Simulation summary

With r2SCAN+rVV10, we obtain for the HfSiS (001) (P4/nmm)/RbCl (100) (Fm-3m) interface (remark: this method failed a lab check: work of separation) an interfacial work of separation of 0.220 J m⁻².
Calculations on the InP (110) (F-43m)/Ba<sub>3</sub>Nb<sub>2</sub>O<sub>8</sub> (01-12) (R-3m) interface with r2SCAN+rVV10 yield an interfacial work of separation of 0.994 J m⁻², a minimum distance across the interface d<sub>min</sub> of 2.20 Å and a potential step due to the interface dipole of 1.69 eV.